DFT results

Crystal, Symmetry, System, Method, Result
InGaAl2Sb4, I-4, -, HSE06, calculated lowest direct bandgap 1.278 eV; hole effective mass (harmonic mean over directions) 0.143 m₀
InSbSSe2, "P3m1, #156", -, PBE0, calculated lowest direct bandgap 1.448 eV
Ga2ScN3, "Immm, #71", constrained to the ScIn2N3 lattice, r2SCANh, calculated lowest direct bandgap 1.290 eV
HfCs2Se3, "Cmcm, #63", -, r2SCAN, calculated lowest direct bandgap 1.976 eV